Computed values

Task: estimate the DFT (PBE) result for the (110) surface of LiPt in Pm-3m.
Answer: surface energy γ 1.2 J m-2

Q: What does our DFT code (PBEsol) give for GaN: GaN with 1 C and 1 O added, and 1 N removed, in charge state +2, structure 222d0b?
A: The E − E_initial is -1.31 eV.

Task: estimate the DFT (r2SCAN) result for Li2 O6 Te1 Zr1 in R3, rhombohedral.
Answer: net spin moment 0.0 μB/atom

Q: What does our DFT code (r²SCAN) give for the SiO2(0.4 nm)/HfO2(2.75 nm)/TiN heterostructure having 1 Sc and 1 Ti in its capping plane, 3 atom(s) missing from its oxygen plane, 4 missing from its contact plane and 1 C incorporated in its second plane?
A: The threshold voltage is 0.645 V, the log10 of the gate leakage current density is -8.77 A/cm², the channel charge per unit area is 0.954 10¹²/cm² and the WF_eff is 4.85 eV.

Task: estimate the VASP (PBEsol) result for ZnTe, doped with 10^16.55 cm⁻³ Li, grown at 450 °C with anion share 1.
Answer: log₁₀ of the hole density in cm⁻³ 17.80, acceptor level EA 0.0447 eV, log10 of the solubility limit in cm⁻³ 19.87 and supersaturation expressed as a chemical potential difference -0.732 eV

Q: What does our DFT code (PBEsol) give for HfO2: polar orthorhombic HfO2 with 1 Al added, and 1 Hf and 2 O removed, in charge state +1, structure 336503?
A: The E − E_initial is -0.11 eV.

Task: estimate the r²SCAN+rVV10 result for O1 Se2 W1 in P4/mbm, tetragonal.
Answer: net spin moment 0.0 μB/atom

Task: estimate the hybrid DFT (HSE06) result for Ca2 Cl1 F13 P2 in P-1, triclinic.
Answer: calculated lowest direct bandgap 7.45 eV and mass density 2.77 g/cm3

Task: estimate the r²SCAN+rVV10 result for Be1 K2 O2(11-1) surface in P21/c, monoclinic.
Answer: surface energy γ 0.5 J m-2

Task: estimate the DFT (r2SCAN) result for Ga3 Hf1 Sb1 Ti1 in Cmcm, orthorhombic.
Answer: net spin moment 0.0 μB/atom

Q: What does DFT (PBE) give for B1 Ni2(211) surface in I4/mcm, tetragonal (ISPIN = 1)?
A: The surface energy γ is 2.1 J m-2.

Q: What does DFT (r2SCAN) give for Li2WO4-I?
A: The mass density is 4.60 g/cm3, the signed distance to the hull of all other phases (positive above) is -33 meV/atom and the crystal binding energy relative to isolated atoms is 5.63 eV per atom.

Q: What does PBEsol against the same mixture give for WMo7N12 in Cm (compare: mixture)?
A: The energy above the competing phase assemblage at the GGA-PBEsol level is -5 meV/atom.

Q: What does DFT (r2SCAN) give for H8 La8 Na1 S6 in R3m, rhombohedral?
A: The signed distance to the hull of all other phases (positive above) is 19 meV/atom and the Fermi-level density of states is 0.11 per eV per atom.

Q: What does r²SCAN+rVV10 give for Ba3 Sc1 Te5(11-20) surface in P63/mcm, hexagonal?
A: The surface energy γ is 0.6 J m-2.

Task: estimate the DFT (PBE) result for Ba1 Ga6 Y2 in P6/mmm, hexagonal.
Answer: net spin moment 0.0 μB/atom

Q: What does our DFT code (PBEsol) give for Si: silicon with 2 O and 1 S added, and 1 Si removed, in charge state +2, structure 6b3042?
A: The E − E_initial is 0.55 eV.

Q: What does r²SCAN+rVV10 give for Sb1 Th1 Zr1 in I4/mmm, tetragonal?
A: The net spin moment is 0.0 μB/atom.

Q: What does DFT (PBE) give for Pa3 Ta1(221) surface in Pm-3m, cubic?
A: The surface energy γ is 1.5 J m-2.

Task: estimate the VASP (PBEsol) result for a 4H-SiC crystal grown in hydrogen (10^−1 bar, 2000 °C, anion share 0.5) with Al incorporated at 10^17 cm⁻³ and then heat-treated at 1200 °C (remark: hydrogen from H2 or its compound with the anion, whichever gives it the lower chemical potential).
Answer: log₁₀ of the hole density in cm⁻³ 16.73, log10 of the compensating charge density in cm⁻³ 14.73 and supersaturation expressed as a chemical potential difference -2.01 eV

Task: estimate the DFT (r2SCAN) result for Be2 Cu2 Rh1 in I4/mmm, tetragonal.
Answer: net spin moment 0.0 μB/atom

Q: What does r²SCAN+rVV10 give for the (110) surface of LuPtSn in F-43m?
A: The electron work function is 4.0 eV.

Q: What does HSE06+D3 give for Hf1 O6 Pb2 in Pbcn, orthorhombic?
A: The heat of formation is -1.8 eV per atom.

Task: estimate the DFT (r2SCAN) result for Ca5 Cl4 S3 in C2/m, monoclinic.
Answer: heat of formation -2.6 eV per atom